Q: What does r2SCAN give for the Ca$_{\mathrm{Cd}}$ defect in CdIn$_{2}$O$_{4}$ (I4$_{1}$/amd, no. 141) (1 in 4)?
A: The energy of substitution is -3.9 eV.

Task: estimate the r2SCAN result for the Si$_{\mathrm{Ge}}$ defect in CrCoGe (P6$_{3}$/mmc, no. 194) (1 in 12).
Answer: DOS within ~0.4 eV of E$_{F}$ 0.565 states/eV per atom, spin polarization around the Fermi energy 23.01 %, total spin moment per cell 39.9 μB and maximum local spin moment 2.885 μB

Task: estimate the r2SCAN result for SrYAu$_{2}$Zn$_{2}$ (P-3m1, no. 164).
Answer: volume 23 Å3/atom

Task: estimate the PET-OMat-S (machine-learned potential) result for Mo substituting for Fe (site 4 of 5) in Fe7Pt3Ni2 (P2/m) (1 in 14).
Answer: energy of substitution 0.2 eV

Q: What does r2SCAN+SOC give for the (100) surface of W5Mo7 (C2/m) (13.3 Å film)?
A: The vacuum work function is 4.7 eV.

Task: estimate the PBEsol result for HfTiRh$_{6}$ (P4/mmm, no. 123).
Answer: DOS within ~0.4 eV of E$_{F}$ 0.902 states/eV per atom

Task: estimate the LDA result for a (10-10)-oriented Sc$_{3}$FeGa$_{3}$Sn$_{2}$ surface (P-62m, no. 189) (18.0 Å film).
Answer: vacuum work function 3.7 eV

Q: What does PBEsol give for a (100)-oriented Nb$_{2}$Se surface (C2/m, no. 12) (6.9 Å film) (remark: doubtful)?
A: The DOS within ~0.2 eV of E$_{F}$ is 0.616 states/eV per atom.

Task: estimate the r2SCAN result for a (110)-oriented WN surface (Pm-3m, no. 221) (12.5 Å film).
Answer: DOS within ~0.2 eV of E$_{F}$ 0.428 states/eV per atom

Task: estimate the PBEsol result for AlIn$_{4}$As$_{2}$Sb$_{3}$ (Cm, no. 8).
Answer: energy of mixing ΔE$_{mix}$ (reference states: In$_{5}$As$_{2}$Sb$_{3}$ and Al$_{5}$As$_{2}$Sb$_{3}$, both in space group Cm) 3.611 meV per atom

Task: estimate the r2SCAN+SOC result for a (110)-oriented ScHf$_{4}$Zn$_{5}$ surface (P4/mmm, no. 123) (4.6 Å film) (remark: doubtful: it includes the strain energy of another functional's geometry).
Answer: surface energy σ 1.8 J/m^2

Task: estimate the BEEF-vdW result for the Pt$_{\mathrm{Ir}}$ defect in RuIr (I4$_{1}$/amd, no. 141) (1 in 16) (remark: doubtful).
Answer: energy of substitution 0.1 eV

Q: What does mBEEF give for ZrAuIn (P6$_{3}$/mmc, no. 194)?
A: The DOS within ~0.4 eV of E$_{F}$ is 0.375 states/eV per atom.

Task: estimate the HSE06 result for the (001) surface of Ag5Al6 (C2/m) (13.3 Å film) (remark: doubtful).
Answer: DOS within ~0.2 eV of E$_{F}$ 0.339 states/eV per atom

Q: What does PBEsol give for Sc$_{2}$Ni$_{2}$Pd$_{2}$ZnCd (P-4m2, no. 115)?
A: The calculated band-gap energy is 0.0 eV.

Task: estimate the SevenNet-l3i5 (machine-learned potential) result for a (100)-oriented HfGeTe surface (P4/nmm, no. 129) (5.8 Å film).
Answer: surface energy σ 1.1 J/m^2

Q: What does HSE06 give for the N$_{\mathrm{S}}$ defect (site 2 of 8) in BeCdZn$_{2}$S$_{4}$ (Cm, no. 8) (3.12% N)?
A: The calculated largest energy gap near the Fermi level is 3.015 eV and the calculated energy separation between the highest filled and lowest empty states is 0.000 eV.

Task: estimate the PBEsol result for Al$_{2}$YBiO$_{6}$ (Cm, no. 8).
Answer: volume 12 Å3/atom

Q: What does BEEF-vdW give for the Te$_{\mathrm{As}}$ defect (site 1 of 2) in Nb$_{4}$AsP$_{3}$ (Cm, no. 8) (1 in 4) (remark: doubtful: the average over energy may be far from the value at the Fermi level itself, and can even change the other way)?
A: The DOS within ~0.4 eV of E$_{F}$ is 0.306 states/eV per atom.

Q: What does PBEsol+SOC give for the Pd$_{\mathrm{Al}}$ defect in 2H-AgAlO$_{2}$ (1 in 8) (remark: doubtful: the moment doesn't fit the electron count, so bands are partly filled on this k-mesh)?
A: The total spin moment per cell is 0.600 μB, the maximum local spin moment is 0.309 μB and the highest atom-resolved orbital moment m$_{L}$ in absolute value is 0.033 μB.

Task: estimate the LDA result for As2Se3 (Pnma).
Answer: calculated band-gap energy 0.7 eV
As measured, As2Se3 (amorphous) has an optical gap of 1.8 eV (300 K, optical absorption).

Task: estimate the LDA result for Hf$_{2}$AlGa$_{5}$ (Cmmm, no. 65) (remark: doubtful: it includes the strain energy of another functional's geometry).
Answer: energy of mixing ΔE$_{mix}$ (reference states: HfGa$_{3}$ and HfAl$_{3}$, both in space group I4/mmm) 18.28 meV per atom

Q: What does HSE06 give for Zn substituting for Mg in MgPd4In3 (I4/mmm) (1 in 4)?
A: The DOS within ~0.4 eV of E$_{F}$ is 0.276 states/eV per atom.

Q: What does HSE06 give for the (100) surface of Fe3Al2 (Fdd2) (8.6 Å film) (remark: doubtful: it includes the strain energy of another functional's geometry)?
A: The surface energy σ is 1.6 J/m^2.